DFT-r2SCAN run on zinc phosphide ZnP3 [Pmmn, no. 59] finished: 44 component of the elastic stiffness tensor in Voigt notation = 63.7 GPa, 55 component of the elastic stiffness tensor in Voigt notation = 58.5 GPa, 66 component of the elastic stiffness tensor in Voigt notation = 47.7 GPa
DFT-r2SCAN run on Ca3Ag6Ga5 intermetallic [Pmmn, no. 59] finished: formation energy = -0.32 eV/atom
DFT-r2SCAN run on Ti3VIn2 [P-3m1] finished: principal EFG component V_zz at the V site = -0.33 ×10²¹ V/m², vanadium electric field gradient (EFG) asymmetry parameter = 0.00, absolute value of the nuclear quadrupole coupling constant of vanadium = 0.415 MHz, max. NQR freq. (V) = 0.089 MHz, principal EFG component V_zz at the In site = 1.38 ×10²¹ V/m², indium electric field gradient (EFG) asymmetry parameter = 0.00
DFT-HSE06 run on C6H10N2O2 [P-1, no. 2] finished: theoretical direct gap E_g^dir = 5.99 eV, theoretical band gap in the presence of spin-orbit coupling = 5.94 eV